At the hybrid DFT (HSE06) level, an O atom (bonded to 3 Ga at 1.86 to 2.05 Å; 2.1 Å from the defect's centre; 1.6 Å into the β-Ga2O3 from the interface) at an O vacancy (charge +2; 3.1 Å into the β-Ga2O3 from the interface) in a stack of amorphous-Al₂O₃/β-Ga₂O₃(2̄01) stack (remark: one small model of the interface; the glass has partly ordered) shows an intrinsic-atomic-orbital (IAO) charge of O (ground state) of -0.75 e. According to hybrid DFT (HSE06), an O atom (bonded to 3 Hf at 2.02 to 2.33 Å; 2.3 Å from the defect's centre; 4.6 Å into the amorphous HfO2 from the SiO2/HfO2 interface nearest the channel's lower face) at an O vacancy (charge +1; spin moment 1 μB; 4.8 Å into the amorphous HfO2 from the SiO2/HfO2 interface nearest the channel's upper face) in a stack of HfO₂/SiO₂/Si(110) (remark: one small model of the interface) has an intrinsic-atomic-orbital (IAO) charge of O (ground state) of -0.79 e. According to hybrid DFT (HSE06), an O atom (bonded to 1 H at 0.97 Å and 2 Si at 1.74 to 1.75 Å; bonded to the added H; 3.3 Å into the amorphous SiO2 from the interface) at interstitial H (charge +1; 3.1 Å into the amorphous SiO2 from the interface) in a stack of nitrided SiO2 on 4H-SiC(11-20) (remark: one small model of the interface) has an intrinsic-atomic-orbital (IAO) charge of O (ground state) of -0.75 e. According to hybrid DFT (HSE06), an O atom (bonded to 1 H at 0.96 Å and 1 Si at 1.65 Å with an angle of 115°; bonded to the added H; 1.3 Å into the amorphous SiO2 from the interface) at interstitial H (charge +1; 2.1 Å into the amorphous SiO2 from the interface) in a stack of orthorhombic Hf₀.₅Zr₀.₅O₂(100)/amorphous SiO₂ stack (remark: one small model of the interface; the alloy is an ordered stand-in) has an intrinsic-atomic-orbital (IAO) charge of O (ground state) of -0.85 e. At the HSE06 on HSE06+D3(BJ) geometries level, an O atom (bonded to 3 Hf at 1.97 to 2.20 Å; 5.0 Å from the defect's centre; 3.3 Å into the amorphous HfO2 from the interface) at a Se vacancy with added 2 F (charge -2; 1.2 Å into the monolayer WSe2 from the interface) in a stack of amorphous HfO₂ on single-layer WSe₂ (remark: one small model of the interface) shows an intrinsic-atomic-orbital (IAO) charge of O (ground state) of -0.78 e. According to hybrid DFT (HSE06), an O atom (bonded to 2 Si at 1.60 to 1.61 Å with an angle of 134°; 6.0 Å into the amorphous SiO2 from the interface) in a stack of amorphous-SiO₂/β-Ga₂O₃(001) stack (remark: one small model of the interface) has an intrinsic-atomic-orbital (IAO) charge of O (ground state) of -0.93 e. According to HSE06 on HSE06+D3(BJ) geometries, an O atom (bonded to 3 Hf at 2.11 to 2.18 Å; 2.3 Å from the defect's centre; 6.3 Å into the amorphous HfO2 from the other interface) at an O vacancy (charge +2; 6.2 Å into the amorphous HfO2 from the interface) in a stack of amorphous HfO₂ on single-layer WS₂ (remark: one small model of the interface; includes a wider rearrangement of the stack) has an intrinsic-atomic-orbital (IAO) charge of O (ground state) of -0.81 e. According to hybrid DFT (HSE06), an O atom (bonded to 2 Si at 1.67 Å with an angle of 158°; 1.3 Å from the defect's centre; 0.4 Å into the Si0.75Ge0.25 from the Si0.75Ge0.25/SiO2 interface at the channel's upper face) at a Si vacancy (charge -1; spin moment 1 μB; 1.7 Å into the Si0.75Ge0.25 from the Si0.75Ge0.25/SiO2 interface at the channel's upper face) in a stack of HfO₂/SiO₂/Si₀.₇₅Ge₀.₂₅(001) (channel strained to Si) (remark: one small model of the interface; the alloy is an ordered stand-in; atoms move off their sites) has an intrinsic-atomic-orbital (IAO) charge of O (ground state) of -0.89 e. At the hybrid DFT (HSE06) level, an O atom (bonded to 2 Si at 1.62 to 1.64 Å with an angle of 150°; 2.0 Å from the defect's centre; at the Si0.5Ge0.5/SiO2 interface at the channel's lower face) at a Si dangling bond (backed by one Ge, one O and one Si) with added F (charge 0; 0.2 Å into the amorphous SiO2 from the Si0.5Ge0.5/SiO2 interface at the channel's lower face) in a stack of HfO₂/SiO₂/Si₀.₅Ge₀.₅(001) (channel strained to Si) (remark: one small model of the interface; the alloy is an ordered stand-in) shows an intrinsic-atomic-orbital (IAO) charge of O (ground state) of -0.90 e. According to hybrid DFT (HSE06), an O atom (bonded to 3 Hf at 2.00 to 2.22 Å; 2.8 Å from the defect's centre; 1.9 Å into the amorphous HfO2 from the interface) at an O vacancy (charge 0; 0.7 Å into the amorphous In3GaZn2O8 from the interface) in a stack of amorphous HfO₂ on an amorphous In₃GaZn₂O₈ substrate (remark: one small model of the interface) has an intrinsic-atomic-orbital (IAO) charge of O (ground state) of -0.76 e. According to hybrid DFT (HSE06), an O atom (bonded to 2 Si at 1.68 Å with an angle of 145°; 3.7 Å from the defect's centre; 2.7 Å into the amorphous Si4O5N2 from the other interface) at interstitial H (charge +1; 4.9 Å into the amorphous Si4O5N2 from the interface) in a stack of Si4O5N2 on Si(001) (remark: one small model of the interface) has an intrinsic-atomic-orbital (IAO) charge of O (ground state) of -0.90 e. At the hybrid DFT (HSE06) level, an O atom (bonded to 1 In at 2.00 Å, 1 Hf at 2.00 Å and 1 Zn at 2.04 Å; bonded to the added In; 1.2 Å into the amorphous HfO2 from the interface) at In on Hf's site (charge -1; 0.6 Å into the amorphous HfO2 from the interface) in a stack of amorphous HfO₂ on an amorphous InGaZn₄O₇ substrate (remark: one small model of the interface) shows an intrinsic-atomic-orbital (IAO) charge of O (ground state) of -0.91 e.